Calculated properties

When an O atom (bonded to 2 In and 1 Ga; 2.53 Å from the defect) at interstitial H (charge -1; as a hydroxyl; nearest metals Ga at 2.3 Å, Ga at 2.7 Å, Ga at 2.7 Å, Ga at 2.7 Å and In at 2.8 Å) in amorphous ternary oxide containing indium and gallium in a mole ratio of 1 to 5 is calculated with LAK on r2SCAN geometries (remark: such values missed their lab check; a learned potential made the glass; metals trap two of the electrons, and in HSE06 such forms are almost never as stable as charge +1; includes a lasting rearrangement of the glass), the quadrupole coupling C_Q of ¹⁷O is 4.23 MHz. We ran DFT-r2SCAN on an O atom (bonded to 3 In and 1 Zn; 2.51 Å from the defect) at an O vacancy with one H 2.9 Å away (charge -1; as H on metal; the missing O was bonded to 3 In and 1 Zn; the metals nearest to the vacant site are In at 1.9 Å, In at 2.1 Å, Zn at 2.2 Å, In at 2.2 Å and In at 3.6 Å) in amorphous mixed oxide of indium, gallium and zinc in the atomic proportions 4:1:1 (remark: such values missed their lab check; a learned potential made the glass; it may ionize in a larger cell; metals trap two of the electrons, and in HSE06 such forms are almost never as stable as charge +1) and found that its quadrupole coupling C_Q of ¹⁷O is 4.73 MHz and its field-gradient asymmetry η is 0.57. We ran LAK on r2SCAN geometries on an O atom (bonded to 1 In and 3 Zn; 3.35 Å from the defect) (the lower in coupling of 2 such) at an O vacancy holding one H (charge -1; as H on metal; the missing O was bonded to 1 In and 3 Zn; nearest metals Zn at 1.5 Å, Zn at 1.9 Å, In at 2.2 Å, Zn at 2.7 Å and Zn at 2.9 Å) in amorphous In-Zn oxide (In:Zn = 1:3) (remark: such values missed their lab check; a learned potential made the glass; it may ionize in a larger cell; metals trap two of the electrons, and in HSE06 such forms are almost never as stable as charge +1) and found that its quadrupole coupling C_Q of ¹⁷O is -2.70 MHz. We ran LAK on r2SCAN geometries on an O atom (bonded to 1 In and 3 Zn; 3.28 Å from the defect) at an O vacancy holding one H (charge +1; as H on metal; the missing O was bonded to 1 In and 2 Zn; nearest metals Zn at 1.7 Å, Zn at 1.9 Å, In at 2.2 Å, Zn at 3.3 Å and Zn at 3.5 Å) in amorphous ternary oxide containing indium and zinc in a mole ratio of 1 to 1 (remark: such values missed their lab check; a learned potential made the glass) and found that its quadrupole coupling C_Q of ¹⁷O is -2.52 MHz. We ran HSE06 on r2SCAN geometries on an O atom (bonded to 1 In and 2 Ga; 2.80 Å from the defect) at an O vacancy with one H 2.2 Å away (charge -1; as H on metal; the missing O was bonded to 2 In and 1 Zn; the metals nearest to the vacant site are Zn at 1.7 Å, In at 2.0 Å, In at 2.4 Å, Zn at 2.9 Å and Ga at 3.5 Å) in amorphous mixed oxide of indium, gallium and zinc in the atomic proportions 2:1:2 (remark: such values missed their lab check; a learned potential made the glass; metals trap two of the electrons, and in HSE06 such forms are almost never as stable as charge +1) and found that its quadrupole coupling C_Q of ¹⁷O is 5.66 MHz. We ran HSE06 on r2SCAN geometries on an O atom (bonded to 2 In and 2 Zn; 3.49 Å from the defect) at interstitial H (charge -1; as a hydroxyl; nearest metals Zn at 2.4 Å, Ga at 2.4 Å, In at 2.6 Å, In at 2.8 Å and Zn at 3.0 Å) in amorphous mixed oxide of indium, gallium and zinc in the atomic proportions 2:1:3 (remark: such values missed their lab check; a learned potential made the glass; metals trap two of the electrons, and in HSE06 such forms are almost never as stable as charge +1) and found that its quadrupole coupling C_Q of ¹⁷O is 2.13 MHz. When an O atom (bonded to 3 In at 2.09 to 2.13 Å) (the lower in coupling of 2 such) in amorphous In-Zn oxide (In:Zn = 5:1) (defect-free, quenched sample 6) is calculated with DFT-r2SCAN (remark: such values missed their lab check; a learned potential made the glass), the quadrupole coupling C_Q of ¹⁷O is 3.52 MHz and the field-gradient asymmetry η is 0.64. When an O atom (bonded to 2 Ga and 1 Zn at 1.83 to 1.98 Å) (the higher in coupling of 2 such) in amorphous Ga-Zn oxide (Ga:Zn = 2:1) (defect-free, quenched sample 8) is calculated with DFT-r2SCAN (remark: such values missed their lab check; a learned potential made the glass), the quadrupole coupling C_Q of ¹⁷O is 5.48 MHz and the field-gradient asymmetry η is 0.69. When an O atom (bonded to 3 In; 3.86 Å from the defect) at interstitial H (charge -1; as a hydroxyl; nearest metals Ga at 2.5 Å, In at 2.7 Å, In at 2.9 Å, In at 2.9 Å and In at 2.9 Å) in amorphous mixed oxide of indium, gallium and zinc in the atomic proportions 10:1:1 is calculated with DFT-r2SCAN (remark: such values missed their lab check; a learned potential made the glass; metals trap two of the electrons, and in HSE06 such forms are almost never as stable as charge +1; the sign means little, as η is near 1), the quadrupole coupling C_Q of ¹⁷O is 2.88 MHz and the field-gradient asymmetry η is 0.95. We ran HSE06 on r2SCAN geometries on an O atom (bonded to 3 Ga; 3.51 Å from the defect) at interstitial H (charge -1; as a hydroxyl; nearest metals Ga at 2.6 Å, Ga at 2.6 Å, Ga at 2.8 Å, Ga at 3.4 Å and Zn at 3.4 Å) in amorphous mixed oxide of indium, gallium and zinc in the atomic proportions 2:3:1 (remark: such values missed their lab check; a learned potential made the glass; it may ionize in a larger cell; metals trap two of the electrons, and in HSE06 such forms are almost never as stable as charge +1) and found that its quadrupole coupling C_Q of ¹⁷O is 3.64 MHz. We ran LAK on r2SCAN geometries on an O atom (bonded to 1 Ga and 3 Zn; 3.01 Å from the defect) at interstitial H (charge +1; as a hydroxyl; nearest metals Ga at 2.4 Å, Zn at 2.7 Å, Ga at 2.8 Å, Zn at 2.8 Å and Ga at 3.4 Å) in amorphous Ga-Zn oxide (Ga:Zn = 1:1) (remark: such values missed their lab check; a learned potential made the glass) and found that its quadrupole coupling C_Q of ¹⁷O is 2.33 MHz. We ran DFT-r2SCAN on an O atom (bonded to 2 Ga; 3.81 Å from the defect) at an O vacancy (charge +2; the missing O was bonded to 3 Ga; nearest metals Ga at 1.6 Å, Ga at 2.2 Å, Ga at 2.6 Å, Ga at 3.3 Å and Ga at 3.4 Å) in amorphous ternary oxide containing gallium and zinc in a mole ratio of 5 to 1 (remark: such values missed their lab check; a learned potential made the glass; includes a lasting rearrangement of the glass) and found that its quadrupole coupling C_Q of ¹⁷O is 4.98 MHz and its field-gradient asymmetry η is 0.76. When an O atom (bonded to 1 Ga and 3 Zn at 1.82 to 2.08 Å) in amorphous In-Ga-Zn oxide (In:Ga:Zn = 1:1:4) (defect-free, quenched sample 5) is calculated with HSE06 on r2SCAN geometries (remark: such values missed their lab check; a learned potential made the glass), the quadrupole coupling C_Q of ¹⁷O is -2.63 MHz. We ran DFT-r2SCAN on an O atom (bonded to 3 In; 3.06 Å from the defect) at an O vacancy holding one H (charge +1; as H on metal; the missing O was bonded to 3 In and 1 Ga; nearest metals In at 2.1 Å, Ga at 2.2 Å, In at 2.2 Å, In at 2.5 Å and In at 3.4 Å) in amorphous ternary oxide containing indium and gallium in a mole ratio of 3 to 1 (remark: such values missed their lab check; a learned potential made the glass) and found that its quadrupole coupling C_Q of ¹⁷O is 4.68 MHz and its field-gradient asymmetry η is 0.71. We ran HSE06 on r2SCAN geometries on an O atom (bonded to 2 In, 1 Ga and 1 Zn; 3.68 Å from the defect) at interstitial H (charge +1; as a hydroxyl; nearest metals Zn at 2.4 Å, In at 2.5 Å, Zn at 2.5 Å, Ga at 2.6 Å and Zn at 2.7 Å) in amorphous mixed oxide of indium, gallium and zinc in the atomic proportions 3:2:1 (remark: such values missed their lab check; a learned potential made the glass; the sign means little, as η is near 1) and found that its quadrupole coupling C_Q of ¹⁷O is 2.04 MHz. When an O atom (bonded to 3 Ga; 2.75 Å from the defect) at an O vacancy (charge +2; the missing O was bonded to 2 Ga and 1 Zn; nearest metals Ga at 2.2 Å, Zn at 2.5 Å, Ga at 2.9 Å, Ga at 3.0 Å and Ga at 3.2 Å) in amorphous mixed oxide of indium, gallium and zinc in the atomic proportions 1:4:1 is calculated with HSE06 on r2SCAN geometries (remark: such values missed their lab check; a learned potential made the glass; includes a lasting rearrangement of the glass), the quadrupole coupling C_Q of ¹⁷O is 6.24 MHz. We ran DFT-r2SCAN on an O atom (bonded to 1 In and 2 Ga; 3.94 Å from the defect) at interstitial H (charge -1; as a hydroxyl; nearest metals Ga at 2.4 Å, In at 2.5 Å, Ga at 2.7 Å, Zn at 2.7 Å and In at 2.7 Å) in amorphous mixed oxide of indium, gallium and zinc in the atomic proportions 2:1:1 (remark: such values missed their lab check; a learned potential made the glass; metals trap two of the electrons, and in HSE06 such forms are almost never as stable as charge +1; includes a lasting rearrangement of the glass) and found that its quadrupole coupling C_Q of ¹⁷O is 6.32 MHz and its field-gradient asymmetry η is 0.13. We ran HSE06 on r2SCAN geometries on an O atom (bonded to 2 In and 1 Ga; 2.98 Å from the defect) at an O vacancy holding one H (charge -1; as H on metal; the missing O was bonded to 2 In and 2 Zn; nearest metals Zn at 1.7 Å, Zn at 2.0 Å, In at 2.1 Å, In at 2.1 Å and In at 3.1 Å) in amorphous mixed oxide of indium, gallium and zinc in the atomic proportions 1:1:2 (remark: such values missed their lab check; a learned potential made the glass; it may ionize in a larger cell; metals trap two of the electrons, and in HSE06 such forms are almost never as stable as charge +1) and found that its quadrupole coupling C_Q of ¹⁷O is 6.09 MHz. We ran HSE06 on r2SCAN geometries on an O atom (bonded to 4 In; 3.99 Å from the defect) at an O vacancy holding one H (charge -1; as H on metal; the missing O was bonded to 2 In and 1 Ga; nearest metals Ga at 1.9 Å, In at 2.1 Å, In at 2.3 Å, In at 3.2 Å and Ga at 3.3 Å) in amorphous ternary oxide containing indium and gallium in a mole ratio of 2 to 1 (remark: such values missed their lab check; a learned potential made the glass; metals trap two of the electrons, and in HSE06 such forms are almost never as stable as charge +1) and found that its quadrupole coupling C_Q of ¹⁷O is 2.99 MHz. When an O atom (bonded to 3 In and 1 Zn; 3.16 Å from the defect) at interstitial H (charge -1; as H on metal; nearest metals Zn at 1.6 Å, In at 2.3 Å, In at 2.6 Å, Zn at 3.7 Å and Ga at 3.7 Å) in amorphous mixed oxide of indium, gallium and zinc in the atomic proportions 3:1:1 is calculated with HSE06 on r2SCAN geometries (remark: such values missed their lab check; a learned potential made the glass; usually not the lowest form at this charge; includes a lasting rearrangement of the glass), the quadrupole coupling C_Q of ¹⁷O is 0.97 MHz. When an O atom (bonded to 3 Ga at 1.84 to 1.94 Å) (the highest in coupling of 3 such) in Ga₂O₃ (amorphous) (sample 5, generated by quenching, no defect introduced) is calculated with HSE06 on r2SCAN geometries (remark: such values missed their lab check; a learned potential made the glass), the quadrupole coupling C_Q of ¹⁷O is 4.58 MHz. We ran DFT-r2SCAN on an O atom (bonded to 1 Ga and 2 Zn at 1.84 to 1.94 Å) in amorphous ternary oxide containing gallium and zinc in a mole ratio of 1 to 5 (sample 3, generated by quenching, no defect introduced) (remark: such values missed their lab check; a learned potential made the glass; the sign means little, as η is near 1) and found that its quadrupole coupling C_Q of ¹⁷O is -4.35 MHz and its field-gradient asymmetry η is 0.96. When an O atom (bonded to 3 In and 1 Zn; 2.93 Å from the defect) at an O vacancy holding two H (charge 0; as one H on metal and a hydroxyl; the missing O was bonded to 2 In and 1 Ga; nearest metals Ga at 1.9 Å, In at 2.3 Å, In at 2.5 Å, Zn at 3.2 Å and Zn at 3.8 Å) in amorphous mixed oxide of indium, gallium and zinc in the atomic proportions 5:1:6 is calculated with LAK on r2SCAN geometries (remark: such values missed their lab check; a learned potential made the glass; it may ionize in a larger cell), the quadrupole coupling C_Q of ¹⁷O is 3.58 MHz. We ran LAK on r2SCAN geometries on an O atom (bonded to 1 Ga and 3 Zn; 3.51 Å from the defect) at an O vacancy (charge 0; the missing O was bonded to 1 Ga and 2 Zn; nearest metals Ga at 1.5 Å, Zn at 1.5 Å, Zn at 2.1 Å, Ga at 3.2 Å and Zn at 3.4 Å) in amorphous ternary oxide containing gallium and zinc in a mole ratio of 1 to 2 (remark: such values missed their lab check; a learned potential made the glass) and found that its quadrupole coupling C_Q of ¹⁷O is -2.31 MHz. When an O atom (bonded to 1 In, 1 Ga and 1 Zn; 3.48 Å from the defect) at two interstitial H from a split H2 (charge 0; as one H on metal and a hydroxyl; the metals nearest to either H are Zn at 1.7 Å, Zn at 1.7 Å, Zn at 2.3 Å, Ga at 2.4 Å and Ga at 2.6 Å) in InGaZnO₄ in a low-density amorphous state at 5.53 g/cm³ is calculated with LAK on r2SCAN geometries (remark: such values missed their lab check; a learned potential made the glass), the quadrupole coupling C_Q of ¹⁷O is 5.16 MHz. We ran DFT-r2SCAN on an O atom (bonded to 1 In and 2 Ga; 3.19 Å from the defect) at an O vacancy (charge +2; the missing O was bonded to 1 In and 2 Ga; nearest metals In at 2.2 Å, Ga at 2.4 Å, Ga at 2.8 Å, Ga at 2.9 Å and Zn at 3.0 Å) in amorphous mixed oxide of indium, gallium and zinc in the atomic proportions 1:3:2 (remark: such values missed their lab check; a learned potential made the glass) and found that its quadrupole coupling C_Q of ¹⁷O is 3.92 MHz and its field-gradient asymmetry η is 0.65. We ran HSE06 on r2SCAN geometries on an O atom (bonded to 2 In and 2 Zn; 2.60 Å from the defect) at two interstitial H from a split H2 (charge 0; as one H on metal and a hydroxyl; the metals nearest to either H are Zn at 1.8 Å, In at 2.0 Å, Zn at 2.5 Å, In at 2.6 Å and In at 2.6 Å) in amorphous In-Zn oxide (In:Zn = 2:1) (remark: such values missed their lab check; a learned potential made the glass) and found that its quadrupole coupling C_Q of ¹⁷O is -2.13 MHz. When an O atom (neighbours Ga at 1.85 Å (which has 4 O), Ga at 1.87 Å (4 O), In at 2.21 Å (5 O); 3.74 Å from the defect) at an O vacancy holding one H (charge +1; as H on metal; the missing O was bonded to 1 In and 2 Ga; nearest metals Ga at 1.8 Å, Ga at 1.9 Å, In at 2.1 Å, Ga at 3.0 Å and Ga at 3.3 Å) in amorphous ternary oxide containing indium and gallium in a mole ratio of 1 to 2 is calculated with LAK on r2SCAN geometries (remark: such values missed their lab check; a learned potential made the glass), the quadrupole coupling C_Q of ¹⁷O is 4.55 MHz and the field-gradient asymmetry η is 0.53. When an O atom (bonded to 1 Ga and 2 Zn at 1.86 to 1.89 Å) in amorphous mixed oxide of indium, gallium and zinc in the atomic proportions 1:3:6 (sample 8, generated by quenching, no defect introduced) is calculated with DFT-r2SCAN (remark: such values missed their lab check; a learned potential made the glass), the quadrupole coupling C_Q of ¹⁷O is 4.89 MHz and the field-gradient asymmetry η is 0.15. We ran LAK on r2SCAN geometries on an O atom (bonded to 2 In and 1 Zn; 2.62 Å from the defect) at an O vacancy (charge 0; the missing O was bonded to 2 In, 1 Ga and 1 Zn; nearest metals In at 1.7 Å, Ga at 1.8 Å, In at 2.7 Å, Zn at 2.7 Å and Ga at 3.6 Å) in amorphous In-Ga-Zn oxide (In:Ga:Zn = 3:1:2) (remark: such values missed their lab check; a learned potential made the glass) and found that its quadrupole coupling C_Q of ¹⁷O is 3.94 MHz. When an O atom (bonded to 2 In and 2 Zn; 3.45 Å from the defect) at an O vacancy holding one H (charge +1; as H on metal; the missing O was bonded to 4 Zn; nearest metals Zn at 1.9 Å, Zn at 1.9 Å, Zn at 2.1 Å, Zn at 2.6 Å and Zn at 3.2 Å) in amorphous ternary oxide containing indium and zinc in a mole ratio of 1 to 5 is calculated with LAK on r2SCAN geometries (remark: such values missed their lab check; a learned potential made the glass), the quadrupole coupling C_Q of ¹⁷O is 2.13 MHz. We ran HSE06 on r2SCAN geometries on an O atom (bonded to 1 In and 3 Zn; 3.22 Å from the defect) at an O vacancy (charge +2; the missing O was bonded to 2 In and 2 Zn; nearest metals Zn at 1.7 Å, In at 2.2 Å, In at 2.3 Å, Zn at 2.9 Å and Zn at 3.2 Å) in amorphous ternary oxide containing indium and zinc in a mole ratio of 1 to 2 (remark: such values missed their lab check; a learned potential made the glass) and found that its quadrupole coupling C_Q of ¹⁷O is -2.51 MHz.